## Al(C$_{2}$H$_{5}$)I$_{2}$* → Al(C$_{2}$H$_{5}$)I* + I* on the Al-terminated D0₂₃ ZrAl$_{3}$(110) surface
rev-vdW-DF2 results
length of the breaking Al-I bond in the transition state: 3.32 Å
absolute value of the transition-state imaginary frequency, frozen slab: 17 cm^-1
Q$_{ads}$^TS (Bader, net): -1.11 e
ZPE(TS) − ZPE(reactant state): -0.01 eV

## the reaction AlCl3I* → AlCl3* + I* on Al/Cu-terminated θ-CuAl2(101)
rev-vdW-DF2 results
length of the breaking Al-I bond in the transition state: 3.09 Å
absolute value of the transition-state imaginary frequency, frozen slab: 29 cm^-1
Q$_{ads}$^TS (Bader, net): -1.13 e
ZPE(TS) − ZPE(reactant state): 0.00 eV